{"compound": "La4RuAu", "space_group": "C2/c", "system": "(100) surface, 8.3 Å film", "method": "PET-OMAD-S (machine-learned potential)", "specific surface energy [J m-2]": 0.74}
{"compound": "Ag2Cu5", "space_group": "R-3m", "system": "(11-20) surface, 5.3 Å film", "method": "MACE-MPA-0 (machine-learned potential)", "specific surface energy [J m-2]": 1.07}